cubic AlN in Fm-3m, #225, Li_Al defect, substitution level 1/27
functional: OFR2
substitution energy: 3.77 eV

monoclinic Cu2HgSiS3Te in Cm, #8
functional: r2SCAN+D3(BJ)
computed widest gap near the Fermi level: 0.519 eV
computed gap between filled and empty levels: 0.519 eV

2H-SnS2 in P-3m1, #164, Cu_Sn defect, substitution level 1/9
functional: rVV10
computed widest gap near the Fermi level: 0.395 eV
computed gap between filled and empty levels: 0.000 eV
measured: undoped SnS2 (P-3m1): band gap = 2.28 eV (single crystal, 300 K, indirect, XPS and IPES)

Sc7Rh2Se2, (010) film, about 14 Å thick (on the ordered crystal's own axes)
functional: optB88-vdW
density of states within about 0.2 eV of the Fermi level: 0.973 states/eV per atom

trigonal RbCoBiCl6(11-20) surface in P312, #149, 6.7 Å thick layer
functional: HISS
computed band gap: 5.02 eV

trigonal CoCuSnBi(11-20) surface in P3m1, #156, 6.1 Å thick layer
functional: HSE06
work function: 4.30 eV

TaW2Mo4 in I4mm, neutral Ta-on-W antisite (8-fold site), 35-atom cell, from the pure elements
functional: r2SCAN
formation energy: -0.51 eV

rhombohedral La3YO6 in R-3, #148, Ca_La defect, substitution level 1/12
functional: r2SCAN
lattice constant a: 10.11 Å
lattice constant c: 11.80 Å
mean distance from the doped site to its 6 nearest neighbours: 2.446 Å
change in volume per atom: -0.707 %